Calculations on Ga on Ru's site at the top of the slip by 1/3[-12-10] on (10-10) in Ru [P63/mmc] with RPBE on r2SCAN geometries (remark: not checked against measurements) yield a segregation energy (on the site nearest the fault plane, negative if bound) of -0.377 eV and a segregation energy (on the lowest site near the fault, negative if bound) of -0.582 eV.
With B3LYP-D4/C-PCM, we obtain for the third intermediate in the aqueous cleavage of the Si-O bond of SiF3-OB(OH)3⁻ (a cluster model of borosilicate glass) by F⁻ (3 further explicit waters, etchant at 1 mol/L, associative path; at this point: adduct) (remark: continuum solvation is poor at so high a charge) a Si-O distance (bond to the leaving group) of 1.888 Å.
Calculations on indium vacancy with incorporated hydrogen near the interface between amorphous Al2O3 and the amorphous In3GaZn2O8 beneath it (d_int = 2.3 Å (in a-In3GaZn2O8, from interface #1)) with HISS (remark: one site in one model; shallow levels aren't counted; the passivant doesn't stay bonded at the defect; the defect moves or rebonds away from this site; includes a wider rearrangement of the stack; its depth differs with its charge) yield a stable charge with the Fermi level at the VBM of amorphous In3GaZn2O8 of 3 e and a stable charge with the Fermi level at the CBM of amorphous In3GaZn2O8 of -2 e.
With PBE0-D3(BJ)//ωB97X-D3(BJ), we obtain for the dissociation of SnCl2Br into SnCl2 and Br in the gas phase (remark: not checked against measurements) a bond dissociation energy at 0 K of 1.44 eV.
Calculations on the gas-phase oxidative addition Co(CO)2(NO) + CH4 → CoH(CH3)(CO)2(NO) with ωB97X-D3(BJ) (remark: spin-contaminated) yield an activation entropy at 298 K and 1 bar (from separated reactants, singlet path) of -142.5 J/(mol K) and a zero-point contribution to the activation enthalpy (from separated reactants, singlet path) of -0.1 kJ/mol.
With r2SCAN-D4//ωB97X-D3(BJ), we obtain for the gas-phase adduct of WOCl4 with N2H4 preceding protonolysis to WO(NH2NH)Cl3 and HCl (2S+1 = 1) (remark: not checked against measurements) an enthalpy at 298 K relative to the separated reactants of -97.6 kJ/mol.
With DD-r2SCAN, we obtain for Ba on Hf's site in monoclinic HfO2 [P21/c] (net spin 1 μB at charge +1 and 0 μB at charge 0) (remark: the host also self-traps holes; from an extrapolated curve; such barriers missed their lab check, and real ones can be far lower) a classical capture barrier from the configuration-coordinate curves (hole capture at charge 0) of 0.00 eV and a Marcus capture barrier (hole capture at charge 0) of 0.00 eV.
With LAK ΔSCF on r2SCAN geometries, we obtain for an In atom (neighbours O at 2.10, 2.12, 2.17 and 2.33 Å; H at 1.85 Å; nearest metal In at 3.04 Å; 1.85 Å from the defect) at an O vacancy holding one H (charge +1; as H on metal; the missing O was bonded to 1 In and 3 Zn; nearest metals Zn at 2.0 Å, In at 2.1 Å, Zn at 2.4 Å, Zn at 2.5 Å and Zn at 3.4 Å) in amorphous mixed oxide of indium, gallium and zinc in the atomic proportions 3:1:2 (remark: not checked against measurements; a learned potential made the glass; without the cell's charged background, about 0.2 eV higher per unit of positive charge) a core-level In 3d binding-energy shift (relative to its element's mean in the defect-free film) of 0.23 eV.